Simulation summary

We ran r²SCAN on Cd<sub>15</sub>AgO<sub>8</sub>Te<sub>8</sub> (C2) and found that its bulk elastic modulus is 64 GPa. We ran r2SCAN+rVV10 on β-sodium aluminum dioxide and found that its bulk elastic modulus is 90 GPa. We ran r2SCAN+rVV10 on ZrPbTl<sub>2</sub>Se<sub>4</sub> (C2/c) and found that its bulk elastic modulus is 44 GPa. We ran r2SCAN+U on GaNiO<sub>3</sub> (P-1) and found that its bulk elastic modulus is 210 GPa. We ran r²SCAN on InAg<sub>3</sub>F<sub>6</sub> (P2<sub>1</sub>/c) and found that its bulk elastic modulus is 53 GPa. When Sr3Au3Al2 (Cmcm) is calculated with r²SCAN, the bulk elastic modulus is 44 GPa. We ran r²SCAN on Al<sub>2</sub>CuV (P4/mmm) and found that its bulk elastic modulus is 124 GPa. We ran r²SCAN on W24Mo7Ge (Fm-3m) and found that its bulk elastic modulus is 305 GPa.